First-principles data

Calculations on tetragonal ZrSrO<sub>3</sub> (space group I4/mcm) with DD-r²SCANH with spin-orbit coupling yield a smallest vertical gap relative to the band gap E<sub>g</sub>, both from DD-r2SCANH of 0.06 eV.
With DD-r²SCANH with spin-orbit coupling, we obtain for Rb2HfOF4 (space group C2/m) a smallest vertical gap relative to the band gap E<sub>g</sub>, both from DD-r2SCANH of 0.02 eV.
Calculations on sulvanite Cu3NbS4 (space group P-43m) with DD-r²SCANH with spin-orbit coupling yield a smallest vertical gap relative to the band gap E<sub>g</sub>, both from DD-r2SCANH of 0.51 eV.
Calculations on WZnSr<sub>2</sub>O<sub>6</sub> (space group P2<sub>1</sub>/c) with DD-r²SCANH with spin-orbit coupling yield a smallest vertical gap relative to the band gap E<sub>g</sub>, both from DD-r2SCANH of 0.13 eV.
With DD-r²SCANH with spin-orbit coupling, we obtain for AgBS<sub>2</sub> (space group I-42d) a smallest vertical gap relative to the band gap E<sub>g</sub>, both from DD-r2SCANH of 0.15 eV.
With DD-r²SCANH, we obtain for NaSCN (space group Pnma) a smallest vertical gap relative to the band gap E<sub>g</sub>, both from DD-r2SCANH of 0.00 eV.
With DD-r²SCANH with spin-orbit coupling, we obtain for AlBaLiF<sub>6</sub> (space group F-43m) a smallest vertical gap relative to the band gap E<sub>g</sub>, both from DD-r2SCANH of 0.00 eV.
Calculations on MgCu<sub>2</sub>S<sub>2</sub> (space group P-3m1) with DD-r²SCANH with spin-orbit coupling yield a smallest vertical gap relative to the band gap E<sub>g</sub>, both from DD-r2SCANH of 0.13 eV.
With DD-r²SCANH with spin-orbit coupling, we obtain for InMg<sub>2</sub>LiTe<sub>4</sub> (space group Pmn2<sub>1</sub>) a smallest vertical gap relative to the band gap E<sub>g</sub>, both from DD-r2SCANH of 0.15 eV.
Calculations on Hf<sub>3</sub>Ba<sub>2</sub>O<sub>8</sub> (space group Cmmm) with DD-r²SCANH with spin-orbit coupling yield a smallest vertical gap relative to the band gap E<sub>g</sub>, both from DD-r2SCANH of 0.20 eV.
Calculations on Ta<sub>2</sub>PbCs<sub>2</sub>O<sub>7</sub> (space group Fmm2) with DD-r²SCANH with spin-orbit coupling yield a smallest vertical gap relative to the band gap E<sub>g</sub>, both from DD-r2SCANH of 0.63 eV.
With DD-r²SCANH with spin-orbit coupling, we obtain for ThCl4 (space group I41/a) a smallest vertical gap relative to the band gap E<sub>g</sub>, both from DD-r2SCANH of 0.09 eV.